transition-state theory on ωB97M-V//r2SCAN+rVV10 gives the reaction O-H* + HfCpCl3 → O-Hf(C5H5)Cl2* + HCl (HfCpCl3 = trichloro(cyclopentadienyl)hafnium) at a full inhibitor layer of acetic acid (bound by AcOH + OH* → C2H3O2* + H2O; 6.7 per nm²), less one molecule per cell, on amorphous HfO2 with 6.7 OH per 100 Å² of surface (lateral cell area 1.19 nm², under 10 Pa of gas) (remark: not checked against measurements; a surface atom is drawn up, over an unknown barrier; from a constrained structure, not a true saddle; one patch of a glass that a learned potential made; with estimated vibrations) a log10 of the net turnover frequency in s⁻¹ at 150 °C, neglecting competing reactions of -15.9, a log10 of the net turnover frequency in s⁻¹ at 250 °C, neglecting competing reactions of -12.3 and a log10 of the net turnover frequency in s⁻¹ at 350 °C, neglecting competing reactions of -10.8.